First-principles data

Within HSEsol, rhombohedral O6 Te1 W1 (R-3, no. 148) is found to have a median energy of the optical transitions of 6.798 eV.
Within PBEsol, monoclinic Mg2 Pb1 Te4 Zn1 (Pm, no. 6) (+1% uniaxial strain along [100]) is found to have a median energy of the optical transitions of 3.728 eV, an energy relative to the unstrained cell of 0.305 meV/atom and a uniaxial stress, positive in tension of 0.315 GPa.
monoclinic Cd3 Pb1 S4 (Pm, no. 6) was studied in mBJ, where its median energy of the optical transitions equals 6.245 eV.
orthorhombic Ag2 Hg1 S4 Si1 (Pmn21, no. 31) (-4.5% biaxial strain in the (001) plane, other dimensions held) was studied in r2SCAN, where its median energy of the optical transitions equals 5.792 eV, its energy relative to the unstrained cell equals 39.68 meV/atom and its mean in-plane stress, positive in tension equals -6.781 GPa.
cubic Cd1 F6 Hf1 (Fm-3m, no. 225) was studied in PBEsol, where its median energy of the optical transitions equals 11.62 eV.
2H-silver aluminium oxide was studied in TPSS, where its median energy of the optical transitions equals 4.808 eV.
triclinic Hg4 S1 Se3 (P-1, no. 2) was studied in HSE06+D3(BJ), where its median energy of the optical transitions equals 5.102 eV.
Within TASK, pyrite-type GeN2 (-3% uniaxial strain along [111]) is found to have a median energy of the optical transitions of 10.14 eV.
orthorhombic ytterbium diiodide (Pnnm, no. 58) (+3.6% shear strain between [001] and [100]) was studied in PBEsol, where its median energy of the optical transitions equals 6.495 eV, its energy relative to the unstrained cell equals 1.164 meV/atom and its shear stress equals 0.266 GPa.
monoclinic Ba1 O4 Sr1 (C2/m, no. 12) (at 8 GPa) was studied in r2SCAN, where its median energy of the optical transitions equals 10.86 eV.
PbGeP2 (I-42d) was studied in LAK, where its median energy of the optical transitions equals 2.943 eV.
Sc6TeO12 (R-3) (at 12 GPa) was studied in PBEsol, where its median energy of the optical transitions equals 8.338 eV.